First-principles data

crystal & method & remark & result \\
\hline
amorphous Hf64Ti36 oxide & r2SCAN+rVV10 & a learned potential made the glass & harmonic heat capacity (500 K) 0.406 J/(g K); harmonic heat capacity (600 K) 0.420 J/(g K) \\
amorphous Al0.53B0.47O1.186N0.209 & r2SCAN+rVV10 & a learned potential made the glass & harmonic heat capacity (100 K) 0.252 J/(g K); harmonic heat capacity (150 K) 0.424 J/(g K); harmonic heat capacity (200 K) 0.580 J/(g K); harmonic heat capacity (250 K) 0.713 J/(g K); harmonic heat capacity (300 K) 0.824 J/(g K); harmonic heat capacity (400 K) 0.992 J/(g K) \\